{"compound": "ordered Al0.5Ga0.5N", "space_group": "P4/mmm", "system": "(3+3) SL", "method": "r2SCAN meta-GGA", "mean atomic volume [Å³/atom]": 8.8}
{"compound": "Hf3Pd2Si4Ta", "space_group": "Cm", "method": "MACE-MPA-0 (machine-learned potential)", "mean atomic volume [Å³/atom]": 16.2}